1. yttrium on zirconium's site in a stack of monoclinic ZrO$_2$(010) sandwiched between TiN(001) electrodes with 5.5 more oxygen atoms per nm², interface 1, 2.9 Å from the electrode's outermost plane, site with 7 O neighbours, 9.2×10¹³ per cm²: LAK (remark: one site in one model; only its sign was checked against measurements) shift of the electron barrier (positive if the effective work function rises) 0.12 eV